DFT results

According to DFT-r2SCAN, polar orthorhombic (Pca21) HfO2 with Ce on 12.5% of the cation sites, with the dopants filling adjacent cation planes in turn, normal to the polar phase's a axis (stress-free, Hf28Ce4O64 cell) (remark: not checked against measurements) has a Hill bulk modulus, BH of 209 GPa and an isotropic aggregate shear modulus, (GV + GR)/2 of 107 GPa.
At the DFT-PBEsol level, polar orthorhombic (Pca2_1) ZrO₂, Ce on 6.25% of cation sites, dopants filling adjacent cation planes in turn, planes normal to the polar phase's c axis (Zr₃₀Ce₂O₆₄ supercell, cell shape and volume relaxed to zero stress) (remark: not checked against measurements) shows a Hill bulk modulus, BH of 205 GPa and an isotropic aggregate shear modulus, (GV + GR)/2 of 99 GPa.
According to DFT-r2SCAN, polar orthorhombic (Pca21) ZrO2 with Mo on 6.25% of the cation sites and compensating vacancies on 3.12% of the cation sites (stress-free, one quasi-random Zr29Mo2O64 cell) (remark: not checked against measurements) has a Hill bulk modulus, BH of 155 GPa and an isotropic aggregate shear modulus, (GV + GR)/2 of 89 GPa.
At the r2SCAN+rVV10 level, praseodymium-doped HfO₂, monoclinic P21/c polymorph, 12.5% cation-site substitution, 3.12% of O sites vacant as compensation (σ = 0, single SQS configuration, Hf₂₈Pr₄O₆₂) (remark: not checked against measurements) shows a Hill bulk modulus, BH of 182 GPa and an isotropic aggregate shear modulus, (GV + GR)/2 of 88 GPa.
According to DFT (LDA), La–Sc co-doped polar o-phase HfO₂ (Pca2_1) with La on 3.12% and Sc on 3.12% of cation sites, compensated by vacancies on 1.56% of O sites (σ = 0, single SQS configuration, Hf₃₀LaScO₆₃) (remark: not checked against measurements) has a Hill bulk modulus, BH of 224 GPa and an isotropic aggregate shear modulus, (GV + GR)/2 of 112 GPa.
At the r2SCAN+rVV10 level, monoclinic (P21/c) HfO2 with Gd on 6.25% of the cation sites, Sc on 6.25% of the cation sites and compensating vacancies on 3.12% of the O sites (stress-free, one quasi-random Hf28Gd2Sc2O62 cell) (remark: not checked against measurements) shows a Hill bulk modulus, BH of 194 GPa and an isotropic aggregate shear modulus, (GV + GR)/2 of 93 GPa.
At the DFT (LDA) level, polar Pca2₁ Hf₀.₅Zr₀.₅O₂ containing La on 12.5% of cation sites together with compensating O-site vacancies on 3.12% of O sites (σ = 0, single SQS configuration, Hf₁₄Zr₁₄La₄O₆₂) (remark: not checked against measurements) shows a Hill bulk modulus, BH of 208 GPa and an isotropic aggregate shear modulus, (GV + GR)/2 of 85 GPa.
According to r2SCAN+rVV10, ZrO₂ (tetragonal, P42/nmc) with [Al] = 12.5% of cation sites, compensating [V_O] = 3.12% of O sites and the dopants filling consecutive cation planes normal to the FE-phase b axis one by one (Zr₂₈Al₄O₆₂ supercell, cell shape and volume relaxed to zero stress) (remark: not checked against measurements) has a Hill bulk modulus, BH of 211 GPa and an isotropic aggregate shear modulus, (GV + GR)/2 of 77 GPa.
According to r2SCAN+rVV10, monoclinic (P21/c) HfO2 with Sn on 6.25% of the cation sites and uncompensated vacancies on 1.56% of the O sites (stress-free, one quasi-random Hf30Sn2O63 cell) (remark: not checked against measurements) has a Hill bulk modulus, BH of 173 GPa and an isotropic aggregate shear modulus, (GV + GR)/2 of 91 GPa.
At the DFT-PBEsol level, polar orthorhombic (Pca21) ZrO2 with Ge on 3.12% of the cation sites and Ti on 3.12% of the cation sites (stress-free, one quasi-random Zr30GeTiO64 cell) (remark: not checked against measurements) shows a Hill bulk modulus, BH of 181 GPa and an isotropic aggregate shear modulus, (GV + GR)/2 of 94 GPa.
According to r2SCAN+rVV10, W-doped monoclinic HfO₂ (P21/c) with 12.5% of cation sites doped and charge-compensating cation vacancies on 6.25% of cation sites (σ = 0, single SQS configuration, Hf₂₆W₄O₆₄) (remark: not checked against measurements) has a Hill bulk modulus, BH of 164 GPa and an isotropic aggregate shear modulus, (GV + GR)/2 of 85 GPa.
At the DFT-r2SCAN level, Ba- and Nb-codoped o-HfO₂ (Pca2₁), Ba at 3.12% and Nb at 6.25% of the cation sublattice (σ = 0, single SQS configuration, Hf₂₉Nb₂BaO₆₄) (remark: not checked against measurements) shows a Hill bulk modulus, BH of 201 GPa and an isotropic aggregate shear modulus, (GV + GR)/2 of 107 GPa.